Computed values

Formula & Symmetry & experimental value & Method & Result \\
\hline
monoclinic AgO & - & formation enthalpy -12.15 kJ/mol (298 K) & r²SCAN & formation enthalpy -0.14 eV/atom \\
MgGeO$_2$(OH)$_2$ & No. 43 & - & r²SCAN+rVV10 & rigidity modulus 116 GPa; elastic modulus (E) 283 GPa \\